Calculated properties

Calculations on Y3ScAs4 (P2/c, no. 13) with r2SCAN yield a mean net atomic charge of Y from Bader analysis of 1.82 e, a mean net atomic charge of Sc from Bader analysis of 1.71 e and a mean net atomic charge of As from Bader analysis of -1.79 e.